At the mBEEF level, the Nb-Mo-Al compound NbMoAl6 (P4/mmm, #123) (-1.5% axial strain in the [001] direction) shows a volume of 15.0 Å^3/atom.